First-principles data

Within MACE-MPA-0 (machine-learned potential), Zr₃ZnIn₂ [P4/mmm, tetragonal] is found to have a V/N of 21.0 Å³ per atom.

Zr₄CoPd [P4/mcc, tetragonal] was studied in PET-OMat-S (machine-learned potential), where its V/N equals 19.4 Å³ per atom.

Au₃Cu₄ [Fmmm, orthorhombic] was studied in PET-MAD-S 1.6 (machine-learned potential), where its V/N equals 14.1 Å³ per atom.

MgZn₃S₂Te₂ [Pm, monoclinic] was studied in WC, where its V/N equals 24.1 Å³ per atom.